Calculated properties

GaAl2NP2 (#8) was studied in revTPSS (remark: doubtful: it includes the strain energy of another functional's geometry), where its E_f equals -0.6 eV/atom. Within r2SCAN meta-GGA, SrMgAl3 (#119) is found to have an E_f of -0.2 eV/atom. Within DFT-LDA, LiTi2IO6 (#146) (remark: doubtful: it includes the strain energy of another functional's geometry) is found to have an E_f of -2.4 eV/atom. Within DFT (PBEsol), Hg7Se2Te5 (R3m) is found to have an E_f of -0.2 eV/atom. Within DFT (PBEsol), LaZnGe (Imma) is found to have an E_f of -0.6 eV/atom. CuAgTe4O10 (P-1) was studied in MACE-MPA-0+D3(BJ) (machine-learned potential), where its E_f equals -1.0 eV/atom. Within PET-MAD-S 1.6 (machine-learned potential), MgCd3Te4 (Pmm2) is found to have an E_f of -0.7 eV/atom. BaScAgSe3 (Cmcm) was studied in r²SCAN+D3(BJ)-ATM, where its E_f equals -1.7 eV/atom. Within DFT-LDA, Pt3S2 (#155) is found to have an E_f of -0.2 eV/atom. Within DFT-LDA, ScNbO4 (#15) (remark: doubtful: it includes the strain energy of another functional's geometry) is found to have an E_f of -3.5 eV/atom. Within DFT (PBEsol), CsTaF3 (#221) is found to have an E_f of -1.8 eV/atom. ordered BaSi0.5Ge0.5 (#38) was studied in DFT (PBEsol), where its E_f equals -0.6 eV/atom.